We ran PBE against the same mixture on CrOCl (chromium(III) oxychloride) in Pmmn (compare: mixture) and found that its E(compound) − E(competing-phase mixture) in DFT-PBE is 24 meV/atom.
When LaCO in C2/m (compare: mixture) is calculated with PBE against the same mixture, the E(compound) − E(competing-phase mixture) in DFT-PBE is 52 meV/atom.